{"compound": "Ce2Ti3Si4", "space_group": "P2_1/c, #14", "method": "GGA-PBE", "cell volume per atom [Å^3/atom]": 18.3}
{"compound": "Nd2Ru2Al2B", "space_group": "I4/mmm, #139", "method": "GGA-PBE", "theoretical density [g/cm³]": 6.68, "energy above the convex hull of competing phases [meV/atom]": 0, "electronic DOS g(E_F) [per eV per atom]": 0.81}
{"compound": "TiVSe2", "space_group": "P-3m1, #164", "method": "r²SCAN", "elastic shear modulus [GPa]": 51, "tensile modulus [GPa]": 128}
{"compound": "NbMn3B4", "space_group": "Pm, #6", "method": "r²SCAN", "magnetic moment [μ_B/atom]": 0.92}
{"compound": "ZnNi3O4", "space_group": "Pm-3m", "method": "HSE", "theoretical minimum direct band gap [eV]": 3.70}
{"compound": "Fe2O3", "space_group": "C2/m", "method": "r²SCAN", "theoretical density [g/cm³]": 4.87, "energy above the convex hull of competing phases [meV/atom]": 36, "cohesive energy E_c [eV per atom]": 5.22, "measured": "Fe2O3 (R-3c): cohesive energy = 5.04 eV per atom (heats of formation); Fe2O3 (hematite, R-3c): density = 5.26 g/cm³ (specific gravity)"}
{"compound": "CaPt", "space_group": "Pm-3m, #221", "method": "r²SCAN", "magnetic moment [μ_B/atom]": 0.00}
{"compound": "LiFeP2O7", "space_group": "C2, #5", "system": "element: Li", "method": "r2SCAN+U", "average Li binding energy [eV per atom]": 5.77, "average voltage for complete lithium deintercalation [V]": 5.77, "volume expansion on Li insertion, relative to the empty host [%]": -0.2, "average voltage for full Li extraction [V]": 5.77}